Simulation summary

Fe-Pd compound FePd<sub>2</sub> [P-3m1] by DFT-r2SCAN → density 10.47 g/cm³, energy above competing phases 52 meV/atom, cohesive energy 4.40 eV/atom, states at Fermi level 0.64 per eV per atom